Simulation summary

## monoclinic La2ONAt (C2/m)
r2SCAN+rVV10 results
energy above hull (E_hull): 0.0 meV per atom
density ρ: 6.95 g cm⁻³
energy of formation including the spin-orbit interaction: -2.392 eV/atom

## triclinic C4H10NO5P (P-1)
r2SCAN+rVV10 results
electron effective mass m*: 14.00 m_0

## tetragonal PuPoO4 (I41/amd)
r²SCAN results
theoretical direct gap Eg^dir: 1.13 eV
theoretical Eg (with SOC): 1.02 eV

## orthorhombic NbSnSb (Fddd)
r²SCAN results
density of states at the Fermi energy: 0.37 per eV per atom

## Na4OsO5 (I4)
r²SCAN results
Os-site μ_spin magnitude (incl. SOC): 0.74 μ_B
total spin magnetization with SOC: 1.86 μB per formula unit

## rhombohedral La2Au6Al3 (R-3c)
r²SCAN results
La 5d PDOS per atom integrated over occupied states: 2.2
centroid of the occupied La 5d PDOS (EF = 0): -2.76 eV
La 4f PDOS per atom integrated over occupied states: 0.2
centroid of the occupied La 4f PDOS (EF = 0): -2.43 eV
Au 5d PDOS per atom integrated over occupied states: 9.6
centroid of the occupied Au 5d PDOS (EF = 0): -5.12 eV

## trigonal CsTlTiCl6 (P312)
r2SCAN+rVV10 results
Cl 3p PDOS per atom integrated over occupied states: 5.4
Cl 3p-band center vs. VBM (occupied states): -1.83 eV

## rhombohedral BaSrNiCu (R3m)
r2SCAN+rVV10 results
reflectance dip wavelength: 670 nm
reflectivity at the dip: 44 %

## Cs2Ni3F8 (C2/m)
r2SCAN+U results
electron m* (∥ b): 24 m_0
me* at 23° from [10−1]: 32 m_0

## monoclinic K2InAs2 (C2/m)
r2SCAN+rVV10 results
K 3p PDOS per atom integrated over occupied states: 6.0
centroid of the occupied K 3p PDOS (EF = 0): -15.11 eV
In 5s PDOS per atom integrated over occupied states: 1.1
centroid of the occupied In 5s PDOS (EF = 0): -6.27 eV
In 5p PDOS per atom integrated over occupied states: 1.8
As 4s PDOS per atom integrated over occupied states: 1.7

## monoclinic CsTlAgBr6 (C2)
r2SCAN+rVV10 results
electron m* (∥ b): 8.9 m_0
electron effective mass m* parallel to the reciprocal axis a*: 21 m_0
electron effective mass me* along the c direction: 27 m_0

## tetragonal TaRu2Au (P4/mmm)
r²SCAN results
average volume per atom: 15.1 Å^3/atom

## monoclinic Rb3Au3Cl8 (C2/c)
r2SCAN+rVV10 results
electron effective mass m*: 0.67 m_0

## hexagonal Cs3Nb2Cl9 (P63/mmc)
r2SCAN+rVV10 results
average volume per atom: 28.9 Å^3/atom

## La8RhAl2 (Immm)
r²SCAN results
(ρλ)_max (worst transport axis): 25.1 ×10⁻¹⁶ Ω m²

## triclinic C12H20Cl2CuN4O12 (P-1)
r2SCAN+rVV10 results
volume magnetization μ0M: 0.025 T